We ran DFT-PBE on scheelite-type KTcO4 (I41/a) (at 12 GPa) (remark: without LO-TO splitting) and found that its ω_max(Γ) is 953 cm-1.